First-principles data

According to PBEsol, a neutral N interstitial in Pt6AgSn [P4/mmm] (32-atom cell) has a density of states within about 0.4 eV of the Fermi energy of 0.710 states/eV per atom.